Simulation summary

r²SCAN+rVV10 gives tetragonal AgCuCdSiTe4 [I-4] a conduction-band effective mass parallel to the ab plane of 0.11 m_e and a me*[001] of 0.11 m_e.
r2SCAN gives CaAg9Sn2 [R-3m] a calculated band-gap energy of 0.0 eV.
r²SCAN+rVV10 predicts that orthorhombic Ba2CdS3 [Pnma] has a linear pressure coefficient of Eg of -28.0 meV/GPa, a calculated band-gap deformation potential dE_g/d ln V of 1.32 eV, a calculated volume deformation potential of the minimum direct band gap of 1.32 eV and a modulus of hydrostatic compression of 47.2 GPa.
r2SCAN gives monoclinic Li3U2PuS6 [C2/m] a per-atom electron population of the occupied S(3p) states of 4.7 and an occupied S 3p band centre relative to EF of -3.90 eV.